Computed values

Within an optimally tuned hybrid with spin-orbit coupling, AsSe₂ in No. 5 is found to have a theoretical band gap E_g of 1.80 eV.